Calculated properties

GdMo5O8 (P21/c) was studied in DFT-HSE06, where its theoretical E_gap equals 1.50 eV.